PBEsol predicts that Y substituting for W in monoclinic wolframite-type CuWO4 (P2/c) (1 in 4) (remark: not the ground state; doubtful: the moment doesn't fit the electron count, so bands are partly filled on this k-mesh) has a density of states within about 0.4 eV of the Fermi energy of 0.354 states/eV per atom, a DOS spin polarization near E_F of -6.45 %, a M_tot per cell of 1.229 Bohr magnetons and a maximum spin magnetic moment on a single atom of 0.591 Bohr magnetons.